Hf₃NbS₈ [#164], P-on-S substitution (site 3 of 4), 1 in 24 by DFT-r2SCAN (remark: doubtful: it includes the strain energy of another functional's geometry) => ΔE_sub 3.03 eV